Within GGA-PBE, K2CuAs in #63 ((001) plane strained biaxially by -0.75%) is found to have a hole effective mass mh* harmonically averaged over directions of 1.645 m0, a strain energy of 0.472 meV per atom and an avg. in-plane stress (+ = tension) of -0.299 GPa. Within r²SCAN, NaY2FeO6 in #148 (uniaxial strain ε = -1.5% along [0001]) is found to have a hole effective mass mh* harmonically averaged over directions of 0.939 m0, a largest local spin magnetic moment μ_spin of 2.587 μB, a strain energy of 1.523 meV per atom and an axial stress under uniaxial loading (tensile positive) of -2.514 GPa. Mg2ZnO3 in P3m1 (-0.8% biaxial strain in the (0001) plane) was studied in DFT-LDA, where its hole effective mass mh* harmonically averaged over directions equals 1.008 m0, its strain energy equals 0.999 meV per atom and its avg. in-plane stress (+ = tension) equals -1.578 GPa. InNbO4 in #115 (under 2 GPa) was studied in GGA-PBE, where its hole effective mass mh* harmonically averaged over directions equals 1.529 m0. Within GGA-PBE, Mo2SeTe3 in #156 ((0001) plane strained biaxially by +1.5%) is found to have a hole effective mass mh* harmonically averaged over directions of 1.089 m0. Within r2SCAN+D3(BJ), AgNO2 in Imm2 (+1.2% uniaxial strain along [100]) is found to have a hole effective mass mh* harmonically averaged over directions of 1.644 m0, a strain energy of 0.113 meV per atom and an axial stress under uniaxial loading (tensile positive) of 0.226 GPa. Within GGA-PBE, Ga3ScO6 in #8 ((001)-plane biaxial strain: -3.6%, cell clamped out of plane) (remark: doubtful) is found to have a hole effective mass mh* harmonically averaged over directions of 3.447 m0. Rb2SnPbI6 in #123 was studied in GGA-PBE, where its hole effective mass mh* harmonically averaged over directions equals 0.066 m0.